DFT results

With r2SCAN, we obtain for O₂ as a molecular interstitial in an amorphous InGaZnO₄ model obtained by cooling at 3 K ps⁻¹ (remark: a learned potential made the glass; not checked against measurements; it may sooner change its charge at most sites; a lower hop is often missed; one hop doesn't show how mobile it is; the sites that gave a value needn't be typical) a standard deviation over sites beside voids of the lowest single-hop barrier (charge 0, O2 moves to another place) of 0.75 eV.